## monoclinic hafnia, F–Mg complex (F_O–Mg_Hf), charge 0, spin 1/2, on the O site with 3 Hf at a mean 2.08 Å, about C1 symmetry, nucleus: O with 3 Hf at 2.04 to 2.18 Å, 2.64 Å from the atom with the most spin
DD-PBE0 on HSE06 geometries results
remark: this charge is never the stable one
isotropic ¹⁷O hyperfine constant A_iso: -13.4 MHz
anisotropic part b of the ¹⁷O hyperfine interaction (A∥ = a_iso + 2b): -11.4 MHz
spin-up minus spin-down electron count in the atom's Voronoi cell: 0.065 electrons